Simulation summary

| crystal | symmetry | functional | result |
|---|---|---|---|
| Ca3Ga2P4 | Pnnm | r2SCAN meta-GGA | field gradient Vzz (Ga) -2.28 ×10²¹ V/m²; field gradient's asymmetry (Ga) 0.58; quadrupole coupling size (Ga) 9.43 MHz; highest NQR line (Ga) 4.97 MHz |
| Sc$_{2}$Ag$_{3}$GeSe$_{6}$ | C2/m, #12 | r2SCAN meta-GGA | volume 21.7 Å³/atom |